α-Al2O3 (R-3c), Ca on Al's site next to Ga on Al's site, charge 0, spin 1/2, about C1 symmetry, nucleus: Al with 6 O at 1.85 to 1.97 Å, 1.87 Å from the atom with the most spin by DD-PBE0 on HSE06 geometries (remark: the isotropic part lacks core polarization) => isotropic hyperfine parameter a for ²⁷Al -14.9 MHz, b(²⁷Al) = (A_∥ − A_iso)/2 0.83 MHz
AlN, Ir substitutional on Al, charge 0, spin 1, about C3v symmetry, nucleus: Al with 4 N at 1.85 to 1.89 Å, 3.16 Å from the atom with the most spin, mean of 6 alike by r2SCAN on HSE06 geometries (remark: the isotropic part lacks core polarization) => isotropic hyperfine parameter a for ²⁷Al 7.31 MHz, b(²⁷Al) = (A_∥ − A_iso)/2 0.67 MHz